According to LAK on r²SCAN geometries, an In atom (bonded to 5 O; to 6 O without the defect; 3.60 Å from the defect) at interstitial H (charge -1; as a hydroxyl; nearest metals In at 2.4 Å, In at 2.7 Å, In at 2.7 Å, In at 2.8 Å and Zn at 2.8 Å) in non-crystalline In-Zn oxide of metal composition In:Zn = 2:1 (remark: such values missed their lab check, which had only other elements; a learned potential made the glass; the structure isn't a minimum in HSE06; it may ionize in a larger cell; metals trap two of the electrons, and in HSE06 such forms are almost never as stable as charge +1) has a C_Q(¹¹⁵In) of -287 MHz.

At the transition-state theory on r²SCAN+rVV10 level, the reaction Si-O + HCl → Si-Cl + H-O of one molecule with one Si-O bond in amorphous Al2SiO5 (at one 1.57 Å bond picked for a low transition state, with the attacked Si bonded to 4 O, and the leaving O to 1 Si and 1 Al at an angle of 134° to the bond) (remark: not checked against measurements; a learned potential made the glass; other bonds change too; may be several orders of magnitude too high; the search is unsure in glasses with a metal; the attacked bond doesn't fully break; includes a lasting rearrangement of the glass; no tunnelling or back reaction) shows a log10 of the rate in s⁻¹, normalized per bond, at the equilibrium gas loading for 1 bar and 25 °C of -11.3.

At the LC-ωPBE-D3(BJ)/SMD//B3LYP-D4 level, the oxidative attack of H2O2 on the In–As bond of the In(OH)2(H2O)–AsH2 cluster model of InAs in water (6 further explicit waters, etchant at 1 mol/L, multistep oxidation) (remark: this method missed its lab check; the metal has fewer neighbors than in many solids, so may react far more easily than its film; the metal may hold too few waters; ωB97M-V's barriers on metals are below measured ones) shows a maximum Gibbs energy rise from the reactants or any minimum to a later transition state at 25 °C of 153.9 kJ/mol and a log10 of the per-bond transition state theory rate in s⁻¹ at 25 °C in 1 M etchant of -14.2.

At the r²SCAN+rVV10 level, a wurtzite Zn0.67Mg0.33O(0001) thin-film capacitor with its top and bottom Ta(110) electrodes shorted together (8 cation planes thick, ordered alloy with zigzag chains of the rarer cation, bcc Ta strained to fit the film, single domain) (remark: not checked against measurements; an interface reacted; carriers spilled into the film in r2SCAN+rVV10, so barriers and fields reflect a pinned band edge, not the interface) shows an out-of-plane electric field in the film (negative when opposite to the polarization) of 0.6 MV/cm.

At the DD-r²SCAN level, gallium-site silicon complexed with a gallium monovacancy in GaN (gallium nitride) (net spin 2 μB at charge 0 and 1 μB at charge -1) (remark: the spin is unsure; from an extrapolated curve; such barriers missed their lab check, and real ones can be far lower) shows a ΔEb for electron capture, q = 0 (classical, from potential energy curves along the configuration coordinate) of 0.70 eV.

At the HSE06 on r²SCAN geometries level, a Ga atom (bonded to 4 O; 2.41 Å from the defect) at an O vacancy (charge +2; the missing O was bonded to 1 In, 1 Ga and 2 Zn; nearest metals Zn at 1.9 Å, Zn at 2.2 Å, Ga at 2.4 Å, In at 2.6 Å and Zn at 3.1 Å) in amorphous oxide with a metal composition of In:Ga:Zn = 5:1:6 (remark: such values missed their lab check; a learned potential made the glass) shows a ⁷¹Ga quadrupole coupling constant (C_Q) of 12.2 MHz.

According to r²SCAN, La on Bi's site in Aurivillius-phase SrBi2Ta2O9 (Cmc21) has a nearest-neighbor La-O distance (charge state +4) of 2.35 Å, a magnitude of the La displacement from its lattice site for defect charge +4 of 0.90 Å, a nearest-neighbor La-O distance (charge state +2) of 2.40 Å, a magnitude of the La displacement from its lattice site for defect charge +2 of 0.66 Å, a nearest-neighbor La-O distance (charge state 0) of 2.42 Å and a magnitude of the La displacement from its lattice site for defect charge 0 of 0.26 Å.

According to HSE06//r²SCAN+rVV10, the removal of one surface atom as In(g) on initially bare InP(110), after adsorbing 4.1 O per nm² (1.47 nm² cell) (remark: not checked against measurements; a rebuilt layer, which a real surface needn't reach; an upper bound) has a minimum removal energy over the sites sampled, any ligands coming from the surface of 3.02 eV.